1. Li4PdCdIn2 in R3m: PBE a 4.647 Å, c-axis lattice parameter 22.98 Å, ρ 5.520 g cm⁻³, avg. NN distance r$_{NN}$ 2.767 Å
2. trigonal MgPbSeTe in P3m1, no. 156, under an applied pressure of 1.5 GPa: revTPSS m$_{h}$* (harmonic average over directions) 0.453 m₀
3. trigonal PtPbS$_{4}$ in P-3m1, no. 164: optB88-vdW single-crystal elastic constant C33 33.59 GPa, single-crystal elastic constant C44 10.86 GPa, ν (Hill average) 0.289
4. Zr2Si4CGe5 in P3m1: PET-OMat-S (machine-learned potential) lowest optical-branch frequency at the BZ center (negative for an imaginary mode) -31.53 cm^-1
5. Al2SeS in Pmn21, +0.8% uniaxial strain along [100]: PBE atomic volume 26 Å3/atom
6. B1 AlN, +2.4% shear, axes [001] and [110]: PBEsol mean high-frequency relative permittivity 5.158; vs measured: unstrained AlN (P63mc): electronic permittivity = 4.6
7. rhombohedral Co$_{7}$Mo$_{3}$Nb$_{2}$Al in R3m, no. 160: PBEsol net magnetic moment μ 0.0 μB per atom
8. rhombohedral CuLi$_{2}$ in R3m, no. 160: PBE calculated energy band gap 0.0 eV